Computed values

RPBE ΔSCF on r²SCAN+rVV10 geometries gives an S atom (bonded to 2 O, and to 2 Ru of the surface) of intact adsorbed SO2 on Ru(0001) slab with H adatoms in threefold fcc sites at full monolayer coverage (coverage 0.99 per nm²) (remark: not checked against measurements; a bond of the surface opens) a core-level S 2p3/2 binding-energy shift (relative to S bonded to 2 O in gaseous SO2, after adding the adsorbate-free surface's work function) of -4.71 eV.

HSE06 ΔSCF on r²SCAN+rVV10 geometries predicts that an S atom (in F3S; bonded to 3 F, and to C of the surface) of reacted SF4 (split into CH3F3S (with CH3 from the slab, with no bond to the surface) and F (on Si)) on (101) face of alpha-cristobalite SiO2 with 2.4 O-bound trimethylsilyl groups and 2.4 OH groups per square nanometre (coverage 0.61 per nm²) (remark: not checked against measurements; one of several forms of this termination; other products may be lower) has a core-level S 2p3/2 binding-energy shift (relative to S bonded to 4 F in gaseous SF4) of -4.14 eV.

RPBE ΔSCF on r²SCAN+rVV10 geometries gives an S atom (bonded to C, and to 2 Mo of the surface) of intact adsorbed COS on Mo(110) (clean surface) (coverage 0.89 per nm²) (remark: not checked against measurements; partly dissociated, with a bond stretched by over 18%; at best metastable, as a reacted form is lower) a core-level S 2p3/2 binding-energy shift (relative to S bonded to C in gaseous COS, after adding the adsorbate-free surface's work function) of -4.14 eV.

HSE06 ΔSCF on r²SCAN+rVV10 geometries gives an S atom (bonded to H and C, and to Zn of the surface; donating an H bond to O) of intact adsorbed EtSH on hydroxylated w-ZnO(0001) with a bridging OH coverage of 5.6 nm⁻² (coverage 0.92 per nm²) (remark: not checked against measurements; the slab has an unscreened polarization field; at best metastable, as a reacted form is lower; a bond of the surface opens) a core-level S 2p3/2 binding-energy shift (relative to S bonded to H and C in gaseous EtSH) of -1.80 eV.

HSE06 ΔSCF on r²SCAN+rVV10 geometries gives an S atom (in SH; bonded to H, and to Si of the surface) of reacted H2S (split into SH (on Si) and H (on Si)) on bare silicon (111) in the adatom and rest-atom (2×2) reconstruction (coverage 0.65 per nm²) (remark: not checked against measurements; the real surface's full reconstruction is left out; other products may be lower) a core-level S 2p3/2 binding-energy shift (relative to S bonded to 2 H in gaseous H2S) of -3.02 eV.

r²SCAN ΔSCF on r²SCAN+rVV10 geometries predicts that an S atom (bonded to 2 O, and to O of the surface) of intact adsorbed SO2 on amorphous HfO2 with 6.7 OH groups/nm² (coverage 0.84 per nm²) (remark: not checked against measurements; one small patch, and a learned potential made the glass) has a core-level S 2p3/2 binding-energy shift (relative to S bonded to 2 O in gaseous SO2) of -3.54 eV, an initial-state part of the S 2p3/2 shift (relative to S bonded to 2 O in gaseous SO2) of -1.33 eV and a final-state (screening) part of the S 2p3/2 shift (relative to S bonded to 2 O in gaseous SO2) of -2.21 eV.